Calculations on Ca2SiGeO6 (Fm-3m) with MACE-MPA-0 (machine-learned potential) (remark: doubtful: the cell and its end members may not have kept one structure) yield an energy of mixing ΔE_mix (reference states: CaSiO3 and CaGeO3, both in space group Pm-3m) of 3.833 meV/atom.